Calculated properties

Within PW6B95-D3(BJ)//ωB97X-D3(BJ), the product complex of the gas-phase ligand exchange Ru(acac)2(CO)2 + SiH(CH3)3 → RuH(acac)(CO)2 + Si(CH3)3(OC(CH3)(CHC(CH3)(O))) (singlet; acac: acetylacetonate) (remark: not checked against measurements) is found to have an enthalpy change from the free reactants at 298 K of -37.8 kJ/mol.
Within PBE0-D3(BJ)//ωB97X-D3(BJ), the reactant adduct in the vapor-phase ligand-exchange step SiH2Br2 + AlH3 → SiH3Br + AlH2Br (spin singlet) (remark: not checked against measurements) is found to have an enthalpy change from the free reactants at 298 K of -39.8 kJ/mol.
Within PBE0-D3(BJ)//ωB97X-D3(BJ), the pre-reaction complex of the gas-phase protolysis RhF6 + (CH3)3CNH2 → Rh((CH3)3CNH)F5 + HF (2S + 1 = 4) (remark: not checked against measurements) is found to have an enthalpy change from the free reactants at 298 K of -210.5 kJ/mol.
Within r²SCAN-D4//ωB97X-D3(BJ), the reactant complex of the gas-phase ligand exchange Ru(EtCp)(dmpd) + AlCl3 → Ru(dmpd)Cl + Al(EtCp)Cl2 (singlet; dmpd: 2,4-dimethylpentadienyl) (remark: not checked against measurements) is found to have an enthalpy change from the free reactants at 298 K of -121.5 kJ/mol.